r2SCAN predicts that Ta2NbO7F [Cmmm] (remark: has imaginary modes) has a clamped-ion dielectric permittivity ε(∞) of 5.41, a n of 2.33, a double refraction of 0.468, a below-gap reflectance of 0.159, an electronic polarisability of 18.8 Å³ per formula unit and a largest ω$_{LO}$ among the polar modes of 962 1/cm. HSE06 + SOC gives monoclinic As$_5$Te$_7$I [Cm] a largest principal value of the undoped σ/τ tensor at 300 K of 0.00011 ×10¹⁸ per Ω m s, a largest principal value of the undoped σ/τ tensor at 600 K of 0.095 ×10¹⁸ per Ω m s, a largest principal value of the undoped σ/τ tensor at 900 K of 1.0 ×10¹⁸ per Ω m s, an intrinsic conductivity per relaxation time σ/τ at 300 K along the second most conductive axis of 4.1e-05 ×10¹⁸ per Ω m s, an intrinsic conductivity per relaxation time σ/τ at 600 K along the second most conductive axis of 0.024 ×10¹⁸ per Ω m s and an intrinsic conductivity per relaxation time σ/τ at 900 K along the second most conductive axis of 0.23 ×10¹⁸ per Ω m s.